Simulation summary

compound & space group & case & functional & remark & result \\
\hline
triclinic Na$_3$C$_{26}$(BH$_4$)$_2$ & P1, triclinic & - & r²SCAN+rVV10 & - & interlayer sliding barrier 0.02 meV/Å²; interlayer sliding barrier (at the harder gap if there are two) 0.02 meV/Å² \\
monoclinic As$_2$BeGa$_2$Te$_2$Zn & P2, monoclinic & - & r²SCAN & - & ρ 5.33 g/cc; formation energy with respect to competing phases 38 meV/atom; cohesive energy 3.09 eV atom⁻¹ \\
cubic sodium bismuth sulfide & Fd-3m, cubic & - & r²SCAN & - & atomic volume 23.9 A^3/atom \\
Li4Zr4O3 & R-3m & - & r²SCAN & - & modulus of elasticity in shear 60 GPa; Young's modulus 151 GPa \\
Zr4Ti2TaMoSe16 & C2/m & - & r²SCAN+rVV10 & the magnetic order is undecided & net magnetic moment μ 0.12 μB/atom \\
trigonal Ge$_2$Sb$_2$Se$_5$ & P-3m1, trigonal & - & r²SCAN+D4 & - & net magnetic moment μ 0.00 μB/atom \\
Sc2PtAs & Cmcm & (010) surface & the study of adsorption in HSE06+D4 (starting from r²SCAN's structures) & - & adsorption energy of oxygen from HSE06 with the D4 dispersion correction 0.02 eV \\
tetragonal Rh-Cu-In compound Rh$_4$CuIn$_5$ & P4/m, tetragonal & (310) face & r²SCAN & - & r²SCAN adsorption energy E$_{ads}$ of molecularly adsorbed H$_2$ -0.44 eV \\
tetragonal O$_{10}$P$_2$Zn$_5$ & I-42d, tetragonal & - & r²SCAN+rVV10 & - & theoretical energy band gap 2.87 eV \\
triclinic gadolinium yttrium oxide (Gd$_3$Y$_5$O$_{12}$) & P1, triclinic & - & r²SCAN & the magnetic order is undecided & maximum local magnetic moment 6.85 μB; magnetization 0.27 T; magnetic energy difference ΔE = E$_{other}$ − E$_{FM}$ (lowest-energy other order) -2 meV per magnetic atom \\
tetragonal C$_5$Ca$_3$Hf$_7$N$_2$O$_3$ & P4/mmm, tetragonal & - & r²SCAN & - & modulus of elasticity in shear 151 GPa; Young's modulus 360 GPa \\
SrCaBiTaO6 & R3 & (10-14) surface & r²SCAN & may be polar & surface energy γ 1.04 J m⁻² \\
tetragonal bismuth indium tin telluride (BiInSn$_6$Te$_8$) & P4$_2$/mmc, tetragonal & - & r²SCAN & - & B$_0$ 44 GPa \\
Ca3Mg3Al10Te20 & R3 & - & HSE06 & - & theoretical energy band gap 2.23 eV \\
tetragonal Br$_8$NaPd$_8$Se$_4$ & P-4m2, tetragonal & - & r²SCAN & - & net magnetic moment μ 0.00 μB/atom \\
monoclinic barium gold iodide (Ba$_{10}$Au$_3$I$_{17}$) & P2$_1$/m, monoclinic & - & r²SCAN+rVV10 & - & formation energy -1.86 eV atom⁻¹ \\
cubic Br$_3$La$_3$N & I4$_1$32, cubic & (310) face & r²SCAN+rVV10 & - & surface energy γ 0.63 J m⁻² \\
rhombohedral potassium lutetium oxide (KLuO$_2$) & R-3m, rhombohedral & - & r²SCAN+rVV10 & - & atomic volume 15.1 A^3/atom \\
monoclinic tantalum vanadium oxide (TaVO$_5$) & C2/c, monoclinic & - & r²SCAN+U+rVV10 & - & B$_0$ 60 GPa \\
tetragonal strontium yttrium bismuth selenide (Sr$_4$YBiSe$_4$) & I4/m, tetragonal & - & r²SCAN & - & ρ 5.14 g/cc; cohesive energy 4.44 eV atom⁻¹ \\
tetragonal Ni-Ru-Ga compound NiRuGa$_2$ & P4/mmm, tetragonal & - & r²SCAN & - & ρ 9.73 g/cc; formation energy with respect to competing phases 10 meV/atom; cohesive energy 4.55 eV atom⁻¹; total DOS at the Fermi energy 0.34 per eV per atom \\
monoclinic N$_{14}$O$_6$Si$_{17}$ & P2$_1$, monoclinic & compare: mixture & LDA against the same mixture relaxed again & - & LDA decomposition energy (compound minus competing-phase mixture) 30 meV/atom \\
tetragonal vanadium pentoxide & P4/n, tetragonal & - & r²SCAN+U & - & net magnetic moment μ 0.00 μB/atom \\
BaTa2O6 & Fm-3m & (211) surface & r²SCAN & - & surface energy γ 1.11 J m⁻² \\